According to r2SCAN+D3(BJ), monoclinic Mo₃S₂Se₄ in Cm, monoclinic has an a-axis lattice constant of 12.88 Å, a unit-cell parameter b of 3.260 Å, a lattice parameter c of 9.873 Å, a mass density of 6.304 g/cc, an average nearest-neighbor distance of 2.456 Å and a lattice angle β of the conventional cell of 122.0 degrees.